We ran HSEsol on WV (#65) and found that its density of states within about 0.4 eV of the Fermi energy is 0.717 states/eV per atom and its highest zone-center phonon frequency of the computed cell is 322.1 cm^-1.
When Sn₅GeSi₃C₃ (#8) (ε_biax = +2% in the (010) plane, all other strains zero) is calculated with DFT-r2SCAN, the density of states within about 0.4 eV of the Fermi energy is 0.098 states/eV per atom, the strain energy is 10.80 meV atom⁻¹ and the average of the two in-plane principal stresses (tension taken as positive) is 4.002 GPa.